Computed values

When Cu4Ru [I4/mmm] is calculated with optB88-vdW (remark: doubtful: it includes the strain energy of another functional's geometry), the ΔEf is 0.15 eV atom⁻¹.

When AlK3P2 [Ibam] is calculated with PBEsol, the ΔEf is -0.50 eV atom⁻¹.

When Ti3Ir2NiZn3 [P-62m] is calculated with PBEsol, the ΔEf is -0.53 eV atom⁻¹.

When BaCdPb [P63/mmc] is calculated with LDA (remark: doubtful: it includes the strain energy of another functional's geometry), the ΔEf is -0.47 eV atom⁻¹.

We ran r2SCAN on CdCu2Zr [Fm-3m] and found that its ΔEf is -0.18 eV atom⁻¹.

We ran HSE06 on BCo2GeLu [I4mm] (remark: doubtful: it includes the strain energy of another functional's geometry) and found that its ΔEf is -0.34 eV atom⁻¹.

We ran PBEsol on Ca3RhSr [Pm-3m] and found that its ΔEf is -0.17 eV atom⁻¹.

When Ni3Sn-type MoRh3 is calculated with PET-OMAD-S (machine-learned potential), the ΔEf is -0.28 eV atom⁻¹.

When InLaTe2 [R3m] is calculated with PBEsol, the ΔEf is -0.97 eV atom⁻¹.

When AgH3N3C3O3Cl [R3m] is calculated with MACE-MPA-0 (machine-learned potential), the ΔEf is -0.75 eV atom⁻¹.

When antiperovskite BPbSc3 is calculated with PET-OMAD-S (machine-learned potential), the ΔEf is -0.55 eV atom⁻¹.

We ran PBEsol on Ba3Mg2Cu2P4 [P-3m1] and found that its ΔEf is -0.85 eV atom⁻¹.